{"formula": "manganese iron boride Mn2FeB2", "sg": "P4/mbm", "xc": "GGA-PBEsol", "length of lattice vector a [Å]": 5.368, "lattice constant c [Å]": 2.931, "density ρ [g cm⁻³]": 7.365, "mean nearest-neighbor separation [Å]": 2.019, "mean bond length at the Mn site for 6-fold coordination [Å]": 2.160}